| compound | method | remark | sample-to-sample standard deviation of the long-range migration barrier out of the deepest site, charge state +1 [eV] |
|---|---|---|---|
| H_i in a-In-Ga-O (In:Ga = 1:2) | HISS | a learned potential made the glass; the activation energy is too high, to judge by measurements | 0.23 |